DFT results

| crystal | symmetry | system | method | DOS near EF (about ±0.2 eV) [states/eV per atom] |
|---|---|---|---|---|
| WAlO4 | Cmmm, No. 65 | -1.5% [001] uniaxial strain | LDA | 0.216 |